DFT results

With r2SCAN+rVV10 shifted to the HSE06 gap, we obtain for TlAg₂CdCl₈ [P2/m] a b-axis refractive index at 589 nm of 1.83, a principal index of refraction at λ = 589 nm with vibration direction 36° from c of 2.30 and a n (λ = 589 nm, E at 41° to a) of 3.17.
Calculations on Sr₃Hf₂VO₉ [C2/m] with r2SCAN+U yield an effective mass of electrons of 1.30 m₀.
With r2SCAN meta-GGA, we obtain for YbPtIn4 [Cmcm] an Yb 5d partial density of states at the Fermi level per eV per Yb atom of 0.33, an Yb 4f partial density of states at the Fermi level per eV per Yb atom of 0.96, a Pt 5d partial density of states at the Fermi level per eV per Pt atom of 0.17, an In 5s partial density of states at the Fermi level per eV per In atom of 0.054 and an In 5p partial density of states at the Fermi level per eV per In atom of 0.25.
With r2SCAN+rVV10, we obtain for La₃OsCl₃ [P2₁/m] a Cl 3p PDOS per atom integrated over occupied states of 5.4 and a centre of gravity of the occupied Cl 3p states with respect to the Fermi energy of -6.02 eV.
With r2SCAN meta-GGA, we obtain for Ti₆TaZn₅ [Immm] a ħω_p of 1.78 eV, a vF,rms of 1.65 ×10⁵ m/s, a ρλ of 27.4 ×10⁻¹⁶ Ω m², a minimum unscreened plasma frequency of 1.70 eV, a largest principal plasma frequency of 1.83 eV and a ρλ along the most favorable axis of 25.3 ×10⁻¹⁶ Ω m².
Calculations on La₈PdIn₂ [Immm] with r2SCAN meta-GGA yield a La 5d partial density of states at the Fermi level per eV per La atom of 1.17, a La 4f partial density of states at the Fermi level per eV per La atom of 0.12, a Pd 4d partial density of states at the Fermi level per eV per Pd atom of 0.20, an In 5s partial density of states at the Fermi level per eV per In atom of 0.026 and an In 5p partial density of states at the Fermi level per eV per In atom of 0.19.
With r2SCAN+rVV10, we obtain for SbH₃F₈ [P2₁] a shortest H–F distance of 0.94 Å and a shortest Sb–F distance of 1.86 Å.
With r2SCAN with spin–orbit coupling, we obtain for C12H8F2N2O2 [P-1] a bandgap (r2SCAN, SOC included) of 2.29 eV.
With r2SCAN+U+rVV10, we obtain for Ba₂FeO₃Br [P4/nmm] an elastic stiffness constant C11 of 123 GPa, an elastic stiffness constant C12 of 74.1 GPa, an elastic stiffness constant C13 of 36.9 GPa, an elastic stiffness constant C33 of 55.8 GPa, an elastic stiffness constant C44 of 33.8 GPa and an elastic stiffness constant C66 of 77.3 GPa.
With r2SCAN meta-GGA, we obtain for Y₄Zn₂In₅ [P2/m] an elastic stiffness constant C46 of 3.6 GPa.
Calculations on TlTi₅Se₈ [C2/m] with r2SCAN meta-GGA yield a shortest Ti–Se distance of 2.49 Å and a shortest Tl–Se distance of 3.48 Å.
Calculations on AgSn₄Se₅ [I4/m] with r2SCAN+rVV10 yield an elastic stiffness constant C11 of 99.4 GPa, an elastic stiffness constant C12 of 43.9 GPa, an elastic stiffness constant C13 of 31.2 GPa, an elastic stiffness constant C33 of 133 GPa, an elastic stiffness constant C44 of 14.6 GPa and an elastic stiffness constant C66 of 23.5 GPa.
When Nd3CuSnS7 (P63) is measured, the density is 5.267 g/cm³ (hexagonal, calculated from X-ray cell). With r2SCAN meta-GGA, we obtain for Nd₃CuSnS₇ [P6₃] (remark: 4f levels left out) an energy above the convex hull of 0.0 meV per atom, a ρ of 5.08 g/cm3 and a ΔEf with SOC of -1.688 eV/atom.
With r2SCAN shifted to the HSE06 gap, we obtain for LiNdP₄N₈ [Pnma] a refractive index na at 589 nm of 2.10, a b-axis refractive index at 589 nm of 2.08 and a RI at 589 nm (along c) of 2.07.
With r2SCAN meta-GGA, we obtain for Y₁₅C₁₉ [P4/mnc] a mean Bader atomic volume of yttrium of 14.4 Å³ and a mean Bader atomic volume of carbon of 15.9 Å³.
With r2SCAN meta-GGA, we obtain for KBaB₅O₉ [P2₁/c] a m*_DOS (electrons) of 0.69 m₀, an electron effective density of states (Nc) at 300 K of 1.4e+19 cm^-3, a splitting between the lowest and second-lowest conduction bands of 0.42 eV, an effective hole mass of 7.1 m₀, a density-of-states mass md* for holes of 6.8 m₀ and an effective density of states in the valence band at 300 K of 4.4e+20 cm^-3.